With MACE-MPA-0 (machine-learned potential), we obtain for Ba₂CaO₆Ta (C2/m) a heat of formation of -2.95 eV per atom.
Calculations on AlCdPt2In2 (P-4m2) with r²SCAN yield a heat of formation of -0.59 eV per atom.
With r²SCAN, we obtain for RuSi₂Ti (Pmn2₁) a heat of formation of -0.62 eV per atom.
Calculations on C₇Si₄Zr₃ (R3m) with r²SCAN yield a heat of formation of -0.15 eV per atom.
With optB86b-vdW, we obtain for Au₄BiIn₂Sb₂Sn₃ (I4̄2m) (remark: doubtful: it includes the strain energy of another functional's geometry) a heat of formation of -0.08 eV per atom.
With HSE06+D3(BJ), we obtain for BiPSTe₂ (P2/m) a heat of formation of -0.06 eV per atom.
With BLYP, we obtain for InBiSbTe (P-1) (remark: doubtful: it includes the strain energy of another functional's geometry) a heat of formation of 0.00 eV per atom.
With r2SCAN+D3(BJ), we obtain for BrCl₅Na₂Th (Cm) a heat of formation of -2.31 eV per atom.
Calculations on B₂BaBi₂O₇ (R32) with MS-PBEl yield a heat of formation of -1.93 eV per atom.
With PBEsol+SOC, we obtain for TlGa2Al3As6 (P3m1) a heat of formation of -0.27 eV per atom.
With r2SCAN+D3(BJ), we obtain for Ba2AuP (Fm-3m) a heat of formation of -1.07 eV per atom.
Calculations on Sc2N (P-3m1) with r2SCAN+rVV10 yield a heat of formation of -1.46 eV per atom.